Crystal & Space group & Case & Functional & Remark & Result & experiment \\
\hline
GdAg2Si2 & I4/mmm & - & DFT-r2SCAN & - & mean atomic volume 18.6 A^3/atom & - \\
Ag1 Li2 S4 Sb1 & No. 121 & - & DFT-PBEsol & - & c33 42.00 GPa; c44 16.20 GPa; VRH Poisson's ratio 0.348; isotropic aggregate VP 3.974 km/s; transverse elastic wave velocity in the polycrystal 1.918 km/s; elastic Debye temperature θD 230.0 K & - \\
GaPO4 & I-4 & - & WC & - & enthalpy of formation -2.12 eV atom⁻¹ & GaPO4 (trigonal, P3121): formation enthalpy -1413 kJ/mol \\
YAuSO & Cm & - & DFT-r2SCAN & doubtful: the cell and its end members may not have kept one structure & excess enthalpy over a mechanical mixture of R-3m YAuO2 and R-3m YAuS2 35.18 meV per atom & - \\
KTlH2Br4 & I422 & - & DFT-r2SCAN & without LO-TO splitting & ω_max(Γ) 834 cm⁻¹ & - \\
ordered K0.5Na0.5F & No. 166 & - & DFT-r2SCAN & - & D_calc 1.816 g/cc; average nearest-neighbor distance 2.189 Å; unit-cell parameter a 3.902 Å; c 20.82 Å; average Na-site bond length (2 nearest neighbors) 2.028 Å & - \\
ordered MgSiP0.5Sb1.5 & No. 5 & - & DFT-r2SCAN & doubtful & average electronic part of the relative permittivity 10.49; n_avg (long-wavelength limit, mean over directions) 3.239 & - \\
As3 B4 Ga2 Sb3 & No. 156 & - & DFT-PBEsol & - & G_VRH 67.30 GPa; Young's modulus E in the Hill approximation 162.7 GPa; c11 189.1 GPa; c12 45.51 GPa; c13 37.79 GPa & - \\
Hf1 P1 Rh1 & No. 189 & - & revTPSS & - & mean atomic volume 14.8 A^3/atom & - \\
ScIn2N3 & Immm & - & DFT-PBEsol & - & minimum optical phonon frequency ω_min at the Γ point (imaginary modes negative) 131.0 cm⁻¹; average electronic part of the relative permittivity 9.696; lattice thermal conductivity at 300 K, averaged over x, y and z 11.01 W/m·K; average κL at 300 K (isotopically pure) 11.01 W/m·K; n_avg (long-wavelength limit, mean over directions) 3.114 & - \\
BaCu2Al & R-3m & +0.75% uniaxial strain along [0001] & DFT-HSE06 & without LO-TO splitting & ω_max(Γ) 295 cm⁻¹ & - \\
Zr2PdIn & P4/mmm & - & DFT-PBEsol & without LO-TO splitting & ω_max(Γ) 175 cm⁻¹ & - \\